B3LYP-D4/C-PCM predicts that the eighth transition state in the aqueous cleavage of the Si-N bond of Si(NH2)3-NHSi(CH3)3 (a cluster model of SiCN) by H3PO4 (3 further explicit waters, etchant at 1 mol/L, associative path; at this point: H transfer) has a d(Si–N) for the bond to the leaving group of 1.997 angstrom and a modulus of the imaginary frequency ω_i of 216 1/cm.

HSE06 gives As on Ga's site with added H near the interface of Al2O3 on As-terminated In0.5Ga0.5As(001) (8.3 Å inside the In0.5Ga0.5As from interface 1, where its top As-terminated (001) surface meets Al2O3) (remark: one site in one model) a net spin magnetic moment in charge state -1 of 0.00 Bohr magnetons.

PBEsol ΔSCF on HSE06 geometries predicts that an N atom (bonded to 4 Ga at 1.92 to 1.95 Å; 1.7 Å into the GaN from the interface) in a stack of GaN(1-100)–SiO2 interface structure (remark: atoms' shifts narrowly missed their lab check; one small model of the interface) has a ΔE_B(N 1s) referenced to the average line position inside the GaN of 0.00 eV, a N 1s core-level shift in the initial-state approximation, referenced to the mean line inside the GaN of -0.14 eV and a N 1s binding-energy shift due to final-state effects (reference: average line inside the GaN) of 0.14 eV.

ωB97M-V//ωB97X-D3(BJ) predicts that gaseous OsH (name: osmium monohydride) (remark: a ground state's spin is unsure) has an E(anion, optimized) − E(anion, neutral geometry) of 0.00 eV.

rev-vdW-DF2 predicts that C adlayer on the Ir(211) surface (1.09 nm² of surface per periodic cell) (remark: the surface itself rearranges) has an average formation energy per adsorbed species at 16.4 per square nanometre, relative to CH4 and H2 in the gas phase of 2.26 eV and an average formation energy per adsorbed species at 17.4 per square nanometre, relative to CH4 and H2 in the gas phase of 2.33 eV.

PBEsol + Boltzmann transport predicts that hexagonal B3Ru2 [P6_3/mmc] (remark: the same calculation in r2SCAN missed its lab check) has a phonon-limited electrical resistivity along a at 373 K of 5.95 μΩ·cm, a c-axis phonon-limited resistivity at 373 K of 11.4 μΩ·cm and an average electrical resistivity over crystal directions at 373 K, phonon scattering only of 7.08 μΩ·cm.

r²SCAN+rVV10 on r²SCAN geometries predicts that the recoil ejection of SiF from the surface of Si(100)-(2×1), with one H on each dimer atom, then modified (H replaced by F: 5.1 per nm²) (kick along the outward normal to the group SiF as a whole, which has 3 Si-Si bonds to the surface and whose Si lies 1.52 Å below the highest atom, 1.18 nm² cell at 0 K) (remark: the same calculation in r2SCAN missed its lab check on differences between elements' cohesive energies) has a single-point removal energy of neutral SiF with no geometry optimization of 6.50 eV.

r²SCAN gives an O atom (bonded to 2 Ga and 1 Zn; 2.77 Å from the defect) at an O vacancy holding one H (charge -1; as H on metal; the missing O was bonded to 1 Ga and 3 Zn; nearest metals Ga at 1.7 Å, Zn at 1.8 Å, Zn at 2.1 Å, Ga at 3.7 Å and In at 3.7 Å) in low-density amorphous structure of InGaZnO4 at 4.75 grams per cubic centimetre (remark: not checked against measurements; a learned potential made the glass; it may ionize in a larger cell; metals trap two of the electrons, and in HSE06 such forms are almost never as stable as charge +1; without the cell's charged background, about 0.2 eV higher per unit of positive charge; with the core hole its sign may differ) an O 1s BE shift (initial state only) vs. mean O BE of the defect-free film of -0.49 eV and an initial-state chemical shift of the O 1s XPS binding energy from the same atom's defect-free value of 0.02 eV.